First-principles data

| crystal | symmetry | system | method | remark | CQ(⁴⁵Sc) [MHz] |
|---|---|---|---|---|---|
| monoclinic ZrO2 | P21/c | Sc on Zr's site, charge 0, spin 1/2, about C1 symmetry, nucleus: Sc with 7 O at 2.06 to 2.35 Å, part of the defect, 2.2 Å from the atom with the most spin | r2SCAN on HSE06 geometries | not checked against measurements; a lower, rearranged state exists | -12.3 |
| 4H-SiC | - | defect pair of a substitutional Al impurity at the Si site and a substitutional Sc impurity at the Si site, 4H polytype, charge -1, spin 1/2, on the hexagonal site of Si and the quasi-cubic site of Si, about Cs symmetry, nucleus: Sc with 4 C at 2.09 to 2.17 Å, part of the defect, 2.14 Å from the atom with the most spin | r2SCAN on HSE06 geometries | not checked against measurements; the sign means little, as η is near 1 | 12.7 |